Computed values

Calculations on HfZrSeTe₃ in Cm with DFT (LDA) yield a density of states within about 0.2 eV of the Fermi level of 0.225 states/eV per atom.
With DFT-r2SCAN, we obtain for the Pt-Cu compound Pt₃Cu in P4/mmm a density of states within about 0.2 eV of the Fermi level of 1.333 states/eV per atom and a mean Fermi velocity of 3.481 10⁵ m/s.